DFT results

La5Sn3Br in P63/mcm, neutral Sn-on-Br antisite, 36-atom cell, from the pure elements by HSE06 hybrid DFT (remark: doubtful: it includes the strain energy of another functional's geometry) => formation energy E_f 2.75 eV
Zr3Nb2Ge3 in P6_3/mcm, no. 193, neutral Nb monovacancy, supercell size: 32 atoms, reference: pure elements by PET-MAD-S 1.6 (machine-learned potential) => formation energy E_f 2.20 eV
Re3P4 in P-1, no. 2, neutral Re monovacancy (6-fold site), supercell of 35 atoms, under rhenium-rich conditions by PET-OMat-S (machine-learned potential) => formation energy E_f 1.66 eV
Sc5Ge3 in Fmmm, neutral Ge vacancy (9-fold site), 32-atom cell, Ge-rich by r²SCAN+D3(BJ)-ATM => formation energy E_f 3.11 eV
ordered In0.75Al0.25N in Pmm2, no. 25, neutral N monovacancy (next to 4 In), supercell size: 32 atoms, reference: pure elements by r²SCAN+D3(BJ) => formation energy E_f 1.89 eV
MgYSn2 in I4/mmm, no. 139, neutral Mg-on-Sn antisite defect, supercell size: 36 atoms, reference: pure elements by SevenNet-0 (machine-learned potential) (remark: doubtful: it relaxed to a cell whose proportions differ from the given one's by over 8%) => formation energy E_f 0.39 eV
ordered Ta0.6Nb0.4W in P2/m, no. 10, neutral W-on-Ta antisite defect (next to 1 Nb, 3 Ta and 4 W), supercell size: 40 atoms, reference: pure elements by MACE-MPA-0 (machine-learned potential) => formation energy E_f -0.08 eV
Zr2NbAu in P4/mmm, neutral Nb vacancy, 32-atom cell, from the pure elements by HSE06 hybrid DFT (remark: doubtful: it includes the strain energy of another functional's geometry) => formation energy E_f 1.80 eV
CsO4Br in I4_1/amd, no. 141, neutral Br monovacancy, supercell size: 24 atoms, reference: pure elements by MACE-MPA-0 (machine-learned potential) => formation energy E_f -0.03 eV
Y2PtSi in Amm2, no. 38, neutral Pt monovacancy, supercell size: 24 atoms, reference: pure elements by vdW-DF-cx (remark: doubtful: it includes the strain energy of another functional's geometry) => formation energy E_f 2.81 eV
Pd2Ag7 in P-62m, neutral Ag vacancy (13-fold site), 27-atom cell, Ag-rich by DFT (PBEsol) => formation energy E_f 1.41 eV
Ba2Mg4Sn3Ge in P-4m2, no. 115, neutral Sn monovacancy (5-fold site), supercell size: 30 atoms, reference: pure elements by HSE06 hybrid DFT (remark: doubtful: it includes the strain energy of another functional's geometry) => formation energy E_f 1.78 eV
BeGaAlTe4 in I-4, no. 82, neutral Al-on-Ga antisite defect, supercell size: 35 atoms, reference: pure elements by DFT (PBEsol) => formation energy E_f -0.25 eV
HfRh2Ag in P4/mmm, neutral Ag vacancy, 32-atom cell, from the pure elements by HSE06 hybrid DFT (remark: doubtful: it includes the strain energy of another functional's geometry) => formation energy E_f 1.93 eV
ordered Sn0.1875Ge0.1875Si0.625 in Cm, no. 8, neutral Sn monovacancy (next to 1 Ge and 3 Si), supercell size: 32 atoms, reference: pure elements by DFT (PBEsol) => formation energy E_f 2.99 eV
ordered GaP0.625Sb0.375 in R3, no. 146, neutral Ga monovacancy (next to 4 P), supercell size: 32 atoms, reference: pure elements by DFT (PBEsol) => formation energy E_f 2.29 eV
In2Al2NAs3 in Amm2, no. 38, neutral As-on-N antisite defect, supercell size: 32 atoms, reference: pure elements by HSE06 hybrid DFT (remark: doubtful: it includes the strain energy of another functional's geometry) => formation energy E_f -1.29 eV
Ti5Cu2Al3 in P-1, no. 2, neutral Cu monovacancy, supercell size: 30 atoms, reference: pure elements by r2SCAN meta-GGA => formation energy E_f 1.97 eV
Ta4CoP in P4/mcc, neutral H interstitial, 24-atom cell, from the pure elements by BEEF-vdW (remark: doubtful: it includes the strain energy of another functional's geometry) => formation energy E_f 0.29 eV
In3Al5N7P in P3m1, no. 156, neutral Al monovacancy (site 5 of 5), supercell size: 48 atoms, reference: pure elements by r2SCAN meta-GGA => formation energy E_f 0.70 eV
CaSn2Sb in P4/mmm, no. 123, neutral Sn self-interstitial, supercell size: 32 atoms, reference: pure elements by r2SCAN meta-GGA => formation energy E_f 1.61 eV
ordered Sn0.0625Si0.9375 in Cm, no. 8, neutral Sn-on-Si antisite defect (site 4 of 15), supercell of 48 atoms, under tin-rich conditions by TM (remark: doubtful: it includes the strain energy of another functional's geometry) => formation energy E_f 0.41 eV
Cd4Hg2SSe5 in R3, no. 146, neutral Hg monovacancy (site 2 of 2), supercell size: 24 atoms, reference: pure elements by BEEF-vdW (remark: doubtful: it includes the strain energy of another functional's geometry) => formation energy E_f 1.70 eV
Nb2WAlC2 in P6_3mc, no. 186, neutral C monovacancy (next to 6 Nb), supercell size: 48 atoms, reference: pure elements by HSE06 hybrid DFT (remark: doubtful: it includes the strain energy of another functional's geometry) => formation energy E_f 1.53 eV
Ba8RhPt3 in R-3m, no. 166, neutral Ba monovacancy (next to 2 Pt and 1 Rh), supercell size: 24 atoms, reference: pure elements by r²SCAN+D3(BJ)-ATM => formation energy E_f 2.70 eV
TaWMo4P6 in P1, neutral Mo vacancy (site 4 of 4), 36-atom cell, from the pure elements by OFR2 (remark: doubtful: it includes the strain energy of another functional's geometry) => formation energy E_f 1.92 eV
Y3Rh3In2 in P6_3/mcm, no. 193, neutral In-on-Rh antisite defect, supercell size: 32 atoms, reference: pure elements by r2SCAN meta-GGA => formation energy E_f 1.30 eV
Ta3W2Mo3 in R-3m, neutral B interstitial, 32-atom cell, from the pure elements by r²SCAN+SOC (remark: doubtful: it includes the strain energy of another functional's geometry) => formation energy E_f 1.23 eV
Mg6RhIn2 in P31m, no. 157, neutral Rh-on-In antisite defect, supercell size: 54 atoms, reference: pure elements by r2SCAN meta-GGA => formation energy E_f -0.28 eV
PbCdSn2Se4 in Pm, neutral Sn interstitial, 32-atom cell, from the pure elements by r2SCAN meta-GGA (remark: doubtful: it includes the strain energy of another functional's geometry) => formation energy E_f 1.42 eV
Sn3GeSi2 in Cm, neutral Sn-on-Ge antisite (next to 1 Si and 3 Sn), 36-atom cell, from the pure elements by PET-OMat-S (machine-learned potential) => formation energy E_f 0.20 eV
Sc3IrO in Cmcm, no. 63, neutral O monovacancy, supercell size: 30 atoms, reference: pure elements by MACE-MPA-0 (machine-learned potential) => formation energy E_f 6.55 eV